Calculated properties

At the r2SCAN meta-GGA level, Cu<sub>2</sub>Li<sub>3</sub>Ge<sub>2</sub> (space group R-3m, No. 166) shows a mean Bader charge (Li) of 0.85 e, a mean Bader charge (Cu) of -0.45 e and a mean Bader charge (Ge) of -0.83 e. According to r2SCAN meta-GGA, Sn<sub>6</sub>Ru<sub>3</sub>Ba (space group Cmcm, No. 63) has a mean Bader charge (Ba) of 1.26 e, a mean Bader charge (Ru) of -0.73 e and a mean Bader charge (Sn) of 0.15 e.